Computed values

- o-HfO2 (space group No. 29), Sc_{Hf}-H_{i}, charge -1, spin 1/2, about C1 symmetry, nucleus: Hf with 7 O at 2.04 to 2.26 Å, 2.6 Å from the atom with the most spin: DD-PBE0 on HSE06 geometries (remark: hardly checked against measurements for such a metal; this charge is never the stable one; the electron may be partly the host's own; the orbital term is left out, and may be large; the isotropic part lacks core polarization) isotropic ¹⁷⁷Hf hyperfine coupling a 14.7 MHz, axial ¹⁷⁷Hf hyperfine coupling b (A∥ = a + 2b) 9.43 MHz